First-principles data

A disordered solid solution of Y0.125Sb1.875S3 in Pnma was studied in r²SCAN+rVV10, where its mean nearest-neighbour Sb–S distance equals 2.65 Å and its mean nearest-neighbour Y–S distance equals 2.77 Å. N at the O position (NO) in Ba3CdTa2O9 (barium cadmium tantalate) in P-3m1 (Wyckoff position 3e at (0.5, 0, 0)) was studied in r²SCAN with HSE06 band edges (remark: further charges may be stable), where its number of singly occupied orbitals in the +3 charge state equals 0.00, its number of singly occupied orbitals in the +2 charge state equals 1, its number of singly occupied orbitals in the 0 charge state equals 1 and its number of singly occupied orbitals in the -1 charge state equals 0.00. The H self-interstitial (H(i)) in beta-strontium imide was studied in r²SCAN with HSE06 band edges (remark: further charges may be stable), where its (+1/-1) transition level above the valence band equals 2.22 eV and its (+1/-1) transition level below the conduction band equals 0.96 eV. Within hybrid DFT (HSE06), interstitial F in SrVO2(SeO3)F in Pbca is found to have a (+1/0) donor level above the valence band of 1.98 eV, a (+1/0) donor level below the conduction band of 2.51 eV, a (0/-1) acceptor level above the valence band of 3.28 eV and a (0/-1) acceptor level below the conduction band of 1.20 eV.